DFT results

HSE gives the (11-20) surface of Pt2NiSi4 (R-3m) (3.8 Å film) a workfunction of 5.0 eV. GGA-PBEsol gives triclinic NbV2Ga3F18 (P-1) (remark: doubtful: the cell and its end members may not have kept one structure) a mixing enthalpy with respect to R-3 NbGaF6 and R-3 VGaF6 of 167.1 meV/atom.